Crystal & Symmetry & System & Functional & Remark & γ$_{surf}$ [J m⁻²] \\
\hline
Zr$_{3}$SiO(100) slab & Cmcm, No. 63 & 7.0 Å thin film & DFT (r2SCAN) & - & 2.03 \\
TiIrZn$_{2}$(110) slab & F-43m, No. 216 & 12.9 Å thin film & DFT (r2SCAN) & doubtful: the cells may differ in a second way, such as a distortion that only some of them made, so their differences needn't come from the stated change & 1.67 \\
Cs$_{2}$Cu$_{2}$SSe(010) slab & Amm2, No. 38 & 8.0 Å thin film & hybrid DFT (HSE06) & - & 0.28 \\
LaZrSi(100) slab & P4/nmm, No. 129 & 4.3 Å thin film & DFT (r2SCAN) & - & 1.20 \\
PdAu$_{2}$Zn$_{6}$(100) slab & C2/m, No. 12 & 8.3 Å thin film & mBEEF & doubtful: it includes the strain energy of another functional's geometry & 1.10 \\
WIr$_{2}$Al(110) slab & P4/mmm, No. 123 & 4.0 Å thin film & DFT (PBEsol) & - & 3.06 \\
ScIrGa(100) slab & Pnma, No. 62 & 6.3 Å thin film & DFT (LDA) & doubtful: it includes the strain energy of another functional's geometry & 1.90 \\
CaSn$_{2}$S$_{5}$(110) slab & P-1, No. 2 & 7.7 Å thin film & HISS & doubtful: it includes the strain energy of another functional's geometry & 0.23 \\
AuPb$_{3}$(110) slab & I-42m, No. 121 & 8.5 Å thin film & DFT (LDA) & doubtful: it includes the strain energy of another functional's geometry & 0.62 \\
Co$_{4}$Ga$_{3}$Al(110) slab & P4/mmm, No. 123 & 4.0 Å thin film & DFT (r2SCAN) & doubtful & 1.62 \\
η-AuSn$_{4}$(100) slab & Ccce, No. 68 & 9.8 Å thin film & DFT (r2SCAN) & - & 0.50 \\
SrPt$_{4}$Ga$_{2}$(001) slab & P4$_{2}$/mnm, No. 136 & 8.0 Å thin film & DFT (r2SCAN) & - & 1.48 \\
Nb$_{4}$InB$_{2}$P(11-20) slab & P-6m2, No. 187 & 4.9 Å thin film & PET-OMAD-S (machine-learned potential) & - & 2.61 \\
Au$_{2}$SnSb$_{2}$(11-20) slab & R-3m, No. 166 & 8.2 Å thin film & MS-B86bl & doubtful: it includes the strain energy of another functional's geometry & 0.53 \\
Li$_{2}$BaMg$_{2}$Si$_{2}$(10-10) slab & R-3m, No. 166 & 5.2 Å thin film & DFT (r2SCAN) & doubtful: it includes the strain energy of another functional's geometry & 0.97 \\
B2 VRu & Pm-3m & (110) surface, 12.6 Å film & PET-OMat-S (machine-learned potential) & - & 2.18 \\
LaAgInGa(110) slab & F-43m, No. 216 & 5.0 Å thin film & r2SCAN+rVV10 & - & 0.93 \\
Zr$_{5}$S$_{2}$(001) slab & C2/c, No. 15 & 9.6 Å thin film & MACE-MPA-0 (machine-learned potential) & - & 1.40 \\
Ru$_{4}$Pt$_{3}$(110) slab & I4/mmm, No. 139 & 9.5 Å thin film & BEEF-vdW & doubtful: it includes the strain energy of another functional's geometry & 2.56 \\
Tb2O3 & P-3m1 & (0001) surface, 5.8 Å film & PBEsol+U & doubtful: it includes the strain energy of another functional's geometry & 2.82 \\
Pd$_{2}$Ni(110) slab & Immm, No. 71 & 10.8 Å thin film & WC & doubtful: it includes the strain energy of another functional's geometry & 1.88 \\
Ti3AgTe6 & R-3 & (10-10) surface, 7.6 Å film & hybrid DFT (HSE06) & doubtful: it includes the strain energy of another functional's geometry & 0.39 \\
Pd$_{3}$Zn$_{2}$Al$_{2}$(0001) slab & R-3m, No. 166 & 20.4 Å thin film & DFT (PBEsol) & - & 1.29 \\
HfH$_{2}$Se$_{2}$(110) slab & C2/m, No. 12 & 13.2 Å thin film & r2SCAN+SOC & doubtful: it includes the strain energy of another functional's geometry & 0.36 \\
BaSr$_{4}$Zn(110) slab & P4/mmm, No. 123 & 8.5 Å thin film & r2SCAN+SOC & - & 0.38 \\
Ag3Al5 & Cm & (010) surface, 4.4 Å film & hybrid DFT (HSE06) & doubtful: it includes the strain energy of another functional's geometry & 0.93 \\
Pt$_{2}$Cu(100) slab & Cmcm, No. 63 & 5.6 Å thin film & DFT (r2SCAN) & - & 2.05 \\
AgCuAl(010) slab & P2$_{1}$/m, No. 11 & 4.4 Å thin film & DFT (PBEsol) & - & 1.13 \\
Ag3Cu2 & P4mm & (110) surface, 4.0 Å film & PET-MAD-S 1.6 (machine-learned potential) & - & 1.21 \\
HfNi$_{6}$Si$_{6}$(10-11) slab & P6/mmm, No. 191 & 3.7 Å thin film & DFT (PBEsol) & - & 1.99 \\
MnCu$_{4}$In(10-10) slab & P6$_{3}$mc, No. 186 & 4.2 Å thin film & HSE12 & doubtful: it includes the strain energy of another functional's geometry & 1.25 \\
MoPt$_{2}$(110) slab & Immm, No. 71 & 6.8 Å thin film & DFT (r2SCAN) & - & 2.12 \\